{"formula": "ZrFe4Al8", "sg": "C2/m", "xc": "HSE06 hybrid DFT", "density of states N(E) averaged over approximately EF ± 0.4 eV [states/eV per atom]": 0.326, "spin polarisation of the electronic states near the Fermi level [%]": -21.02, "max. atomic spin moment ms [μ_B]": 2.479}
{"formula": "Zr4AlGe7", "sg": "C2", "xc": "DFT-LDA", "density of states N(E) averaged over approximately EF ± 0.4 eV [states/eV per atom]": 0.237}
{"formula": "La2Ir4InGa3", "sg": "P-4m2", "xc": "optPBE-vdW", "density of states N(E) averaged over approximately EF ± 0.4 eV [states/eV per atom]": 0.488}
{"formula": "Hf3ZrP4", "sg": "P3m1", "case": "neutral missing Zr atom, 32-atom supercell", "xc": "vdW-DF-cx", "density of states N(E) averaged over approximately EF ± 0.4 eV [states/eV per atom]": 0.340}
{"formula": "Hf6NO", "sg": "R-3", "case": "P atom occupying a N lattice site, substituted fraction x = 1/4", "xc": "DFT (PBEsol)", "density of states N(E) averaged over approximately EF ± 0.4 eV [states/eV per atom]": 0.519}
{"formula": "Ba3ZnInGe2", "sg": "C2/c", "xc": "HSE06 hybrid DFT", "density of states N(E) averaged over approximately EF ± 0.4 eV [states/eV per atom]": 0.440}
{"formula": "BaPtGaSn2", "sg": "I4mm", "xc": "LDA+U", "density of states N(E) averaged over approximately EF ± 0.4 eV [states/eV per atom]": 0.361}
{"formula": "CaSc2Zr3N6", "sg": "P-1", "xc": "r2SCAN+D3(BJ)-ATM", "density of states N(E) averaged over approximately EF ± 0.4 eV [states/eV per atom]": 0.199}
{"formula": "KBa3Nb4O12", "sg": "P4/mmm", "case": "N atom occupying an O lattice site (site 3 of 3), substituted fraction x = 1/24", "xc": "WC", "density of states N(E) averaged over approximately EF ± 0.4 eV [states/eV per atom]": 0.204}
{"formula": "Sc2WRh9", "sg": "P4/mmm", "xc": "rMS-RPBEl", "density of states N(E) averaged over approximately EF ± 0.4 eV [states/eV per atom]": 0.810}
{"formula": "NbMo3Se6Te2", "sg": "P1", "case": "Cl atom occupying a Se lattice site (site 1 of 6), substituted fraction x = 1/12", "xc": "rVV10", "remark": "doubtful: it relaxed to a cell whose proportions differ from the given one's by over 8%", "density of states N(E) averaged over approximately EF ± 0.4 eV [states/eV per atom]": 0.554}
{"formula": "IrPt2Al3", "sg": "Fmmm", "xc": "rev-vdW-DF2", "density of states N(E) averaged over approximately EF ± 0.4 eV [states/eV per atom]": 0.221}